First-principles data

1. β-phase ZrF4(-111), reaction Zr* + 4 F* + HCl(g) → Zr vacancy + ZrF3Cl(g) + HF(g) at a top Zr atom (originally bonded to 6 F), 1.80 nm² slab cell: RPBE//r2SCAN+rVV10 (remark: r2SCAN+rVV10 missed its lab check on which materials etch) overall ΔE per removed atom 0.76 eV
2. electron-impact cracking of SnCl2(NH2) gas to SnCl2⁺ + NH2 + 2e⁻: B2GP-PLYP-D3(BJ)//ωB97X-D3(BJ) (remark: not checked against measurements) thermodynamic threshold energy at 0 K 11.15 eV
3. β-Ga2O3 in C2/m, interstitial O, charge +1, at a 3-fold site of O, C1 symmetry, local vibrational mode: the only one, mainly a stretch of O-O: DFT (r2SCAN) (remark: its lab check passed, but had no case like this) harmonic wavenumber ν̃ 1153 cm⁻¹, harmonic vibrational frequency with ¹⁸O substituted for ¹⁶O at the defect O atom 1120 cm⁻¹, harmonic vibrational frequency with one ¹⁶O atom 1.33 Å from the defect's O replaced by ¹⁸O 1121 cm⁻¹
4. Sc2Rh5GaB2 in P4/mbm, after r2SCAN structural relaxation: r2SCAN + spin-orbit coupling + Boltzmann transport with a constant mean free path (remark: not checked against measurements) Δρ_⊥/ρ_0 (orbital, averaged over three axes, Bλ = 100 T·nm) 3.8 %, Δρ_⊥/ρ_0 (orbital, averaged over three axes, Bλ = 1000 T·nm) 95 %, orbital magnetoresistance with field parallel to current (average of three axes, B times mean free path = 100 T nm) 1.6 %, orbital magnetoresistance with field parallel to current (average of three axes, B times mean free path = 1000 T nm) 30 %
5. gas-phase dissociation CuCl(vtms) → Cu(vtms) + Cl, vtms: vinyltrimethylsilane: r2SCAN-D4//ωB97X-D3(BJ) (remark: not checked against measurements) bond dissociation energy at 0 K 5.29 eV
6. polar orthorhombic (Pca21) ZrO2 with Gd on 12.5% of the cation sites and Ta on 12.5% of the cation sites, stress-free, one quasi-random Zr24Gd4Ta4O64 cell: hybrid DFT (HSE06) (remark: not checked against measurements) cell parameter a 5.298 Å, lattice constant b 5.087 Å, lattice constant c 5.116 Å
7. monoclinic (P21/c) ZrO2 with Si on 3.12% of the cation sites and uncompensated vacancies on 1.56% of the O sites, stress-free, one quasi-random Zr31SiO63 cell: hybrid DFT (HSE06) (remark: not checked against measurements) calculated electronic band gap (counting any defect levels) 2.03 eV
8. CO2⁻ + CH3⁺ ion-pair channel of gas-phase OAc under electron impact, parent molecule: the neutral radical of the acetato ligand: PBE0-D3(BJ)//ωB97X-D3(BJ) (remark: not checked against measurements) thermodynamic threshold energy at 0 K 10.01 eV
9. nonpolar Pbcn phase of HfO2 with 6.25% of the cations replaced by Al, 6.25% by Sc and 3.12% of the O atoms removed for charge neutrality, no applied stress, one SQS realization with cell contents Hf28Al2Sc2O62: DFT (r2SCAN) (remark: not checked against measurements) calculated electronic band gap (counting any defect levels) 4.54 eV
10. α-cristobalite SiO2(101) with 4.9 single silanols per nm², C atom (in C8H13HfO; bonded to H, 2 C and Hf; one of 4 alike) of the adsorbed product of the step O-H* + Hf(MeCp)2Me(OMe) → O-Hf(MeCp)Me(OMe)* + MeCpH, coverage 0.61 per nm²: r2SCAN on r2SCAN+rVV10 geometries (remark: the product may have lower forms) Bader charge on C in the ground state -0.19 e, QTAIM charge of C in the presence of the core hole, including the hole's charge -1.29 e, extra electrons in the adsorbate's Bader volumes with the core hole relative to the ground state (overestimate of charge transfer) 0.09
11. polar orthorhombic (Pca21) ZrO2 with Ce on 6.25% of the cation sites, (001) film at -1% biaxial strain, one quasi-random Zr30Ce2O64 cell: r2SCAN+rVV10 average dynamical charge of Ce, Born (transverse) 5.55 e, average dynamical charge of Zr, Born (transverse) 5.41 e, average dynamical charge of O, Born (transverse) -2.71 e
12. SiCl2CH3 adsorbed on Ni-terminated δ-Ni2Si(100) (axes b < a < c): rev-vdW-DF2 adsorbate net charge from Bader charge analysis -0.04 e, work-function difference between the surface with and without the adsorbate, one adsorbate per 1.05 nm² -0.08 eV, highest unscaled harmonic adsorbate frequency ω_max 3038 cm⁻¹